DFT results

Crystal; Space group; Case; Method; Remark; Result; observed
LiAlO2; #141; (110) slab, 5.5 Å film; r2SCAN; -; surface energy 2.10 J m⁻²; -
CoAlCl6; -; Co-site Ge in a sheet, 1 in 4; PBEsol; doubtful; ionization potential (IP) 5.97 eV; -
Y2AuP2O; #12; -; PBEsol; -; calculated band gap 0.00 eV; -
MgRhGa; #157; neutral Rh monovacancy (next to 6 Ga and 3 Mg), 27-atom cell; r2SCAN+rVV10; -; electronic DOS in a window of about ±0.4 eV centered on the Fermi energy 0.366 states/eV per atom; -
ordered Sc0.625Al0.375N; #99; neutral antisite Al on the Sc sublattice (site 1 of 4), 32-atom cell; DD-RSH-CAM; -; "calculated maximum bandgap in the neighbourhood of the Fermi energy 1.893 eV; calculated E_LUMO − E_HOMO 1.893 eV"; -
TiMo2S3Se3; #8; two-dimensional crystal, 2 layers; rVV10; doubtful; CBM depth below vacuum 5.77 eV; -
Au6CuAl2; #69; (001) slab, 12.4 Å film; HSEsol; doubtful; electronic DOS in a window of about ±0.2 eV centered on the Fermi energy 0.279 states/eV per atom; -
Sn2Ge6S4Te3Se; #8; -; GW (G₀W₀@PBEsol); doubtful: the gap is so narrow that the bands may be crossed or inverted; calculated band gap 0.11 eV; -
BaSi2; -; (010) thin film, about 8 Å thick, with La for the outermost Ba; SCAN+rVV10; -; calculated band gap 0.00 eV; -
ordered TiCl1.5I1.5; #38; Ti-site Sn, 1 in 8; r2SCAN+D3(BJ); doubtful: the cells may differ in a second way, such as a distortion that only some of them made, so their differences needn't come from the stated change; "lattice parameter along the a axis 6.485 angstrom; cell length b 11.70 angstrom; c lattice constant 6.899 angstrom; mean dopant–neighbour distance over the 7 closest atoms 3.067 angstrom; relative change in volume per atom 6.134 %"; -
Ti2VAu; P42/mmc; -; r2SCAN; -; "lattice parameter along the a axis 5.004 angstrom; c lattice constant 4.982 angstrom"; -
Zr2Si2TeSe; #99; Se-site S, 25% S; PBEsol; doubtful: differences from other cells or methods may come from unequal k-meshes, smearings or other settings; electronic DOS in a window of about ±0.4 eV centered on the Fermi energy 0.173 states/eV per atom; -
ordered Cs0.5Na2.5Bi; #156; -; N12-SX; doubtful: the run may have ended in a false, metastable or unconverged electronic or spin state; calculated band gap 0.17 eV; -
scrutinyite (PbO2); -; Pb-site Se, 1 in 8; r2SCANh; -; "calculated maximum bandgap in the neighbourhood of the Fermi energy 1.241 eV; calculated E_LUMO − E_HOMO 1.241 eV"; undoped PbO2 (β, P42/mnm): optical gap 1.7 eV
Ga7N3Sb3As; #1; -; PET-OMAD-S (machine-learned potential); -; "shear sound speed (polycrystalline) 2.686 km/s; Debye temperature from elastic constants 335.8 K"; -
hexagonal perovskite Ba3CaRu2O9; -; neutral antisite Ca on the Ba sublattice (site 1 of 2), 30-atom cell; HSE06; "not the ground state; doubtful: a missing or small moment may come from starting with too little spin, or none"; "calculated maximum bandgap in the neighbourhood of the Fermi energy 1.473 eV; calculated E_LUMO − E_HOMO 1.473 eV; net μ_spin per cell 8 μB; max. atomic spin moment ms 1.159 μB"; -
Ta2NbV2N5; P3m1; W substituting for V (site 1 of 2), 1 in 8; PBEsol+DMFT; -; "maximum dynamically screened moment of a d shell in the paramagnetic state 0.067 μB; max. d-shell μ_inst 1.682 μB"; -
ordered Hf0.75Zr0.25S2; #12; -; rVV10; -; "calculated maximum bandgap in the neighbourhood of the Fermi energy 0.892 eV; calculated E_LUMO − E_HOMO 0.892 eV"; -
ordered Ta1.75Nb0.25N; #156; neutral Nb monovacancy, 48-atom cell; HSE06; -; electronic DOS in a window of about ±0.4 eV centered on the Fermi energy 0.351 states/eV per atom; -
MoCo2Al; #225; (110) slab, 6.2 Å film; r2SCAN; -; magnetization M 0.66 μB per atom; -
Cs2BiF6; #164; -; PBEsol; -; "c44 10.40 GPa; Poisson's ratio (Voigt–Reuss–Hill average) 0.305; speed of sound (longitudinal, polycrystalline) 2.499 km/s; shear sound speed (polycrystalline) 1.323 km/s; Debye temperature from elastic constants 161.4 K"; -
gamma-Mg2SiO4; -; Si-site Te, 1 in 8; HSE06; -; "calculated maximum bandgap in the neighbourhood of the Fermi energy 4.199 eV; calculated E_LUMO − E_HOMO 4.199 eV"; undoped Mg2SiO4 (forsterite, Pnma): band gap 8.8 eV (298 K, approximate value)
In5AlAs3Sb3; Pm; neutral In vacancy (site 2 of 5), 24-atom cell; r2SCAN; -; "average outward relaxation of the first-neighbor shell around the defect -0.295 angstrom; maximum host-atom displacement 0.500 angstrom"; -
HfTi2C; #65; (100) slab, 4.6 Å film; PBEsol; -; work function φ 4.02 eV; -